At the transition-state theory on optB88-vdW//r2SCAN+rVV10 level, the reaction Ru(tmm)(CO)3 → Ru(tmm)(CO)2* + CO* (Ru(tmm)(CO)3 = tricarbonyl(trimethylenemethane)ruthenium) at a full inhibitor layer of phenylphosphonic acid (bound by PhPO3H2 → PC6H6O3* + ½ H2; 4.5 per nm²), less one molecule per cell, on clean (100)-oriented TiN surface (1.78 nm² cell, gas at 10 Pa) (remark: not checked against measurements; a higher saddle may lie on the way; from a constrained structure, not a true saddle; with estimated vibrations) shows a log10 of the net rate per site in s⁻¹, ignoring competing reactions (150 °C) of -26.8, a log10 of the net rate per site in s⁻¹, ignoring competing reactions (250 °C) of -22.1 and a log10 of the net rate per site in s⁻¹, ignoring competing reactions (350 °C) of -18.9.
At the transition-state theory on r2SCAN+rVV10 level, the reaction C5H9O2* + H2O → tBuCOOH + OH* at a full inhibitor layer of pivalic acid (bound by tBuCOOH → C5H9O2* + ½ H2; 3.8 per nm²) on bare (0001) face of ruthenium (1.57 nm² cell, gas at 10 Pa) (remark: this method missed its lab check on layers' densities and losses; the loss may only thin the layer; with estimated vibrations) shows a log10 of the net rate per site in s⁻¹, ignoring competing reactions (150 °C) of -5.7, a log10 of the net rate per site in s⁻¹, ignoring competing reactions (250 °C) of -3.0, a log10 of the net rate per site in s⁻¹, ignoring competing reactions (350 °C) of -1.4 and a log10 of the net rate per site in s⁻¹, ignoring competing reactions (450 °C) of -0.3.